{"compound": "GaAl5N3As3", "space_group": "No. 156", "method": "r²SCAN", "lowest Γ-point phonon frequency excluding acoustic modes (imaginary reported as negative) [1/cm]": 49.93}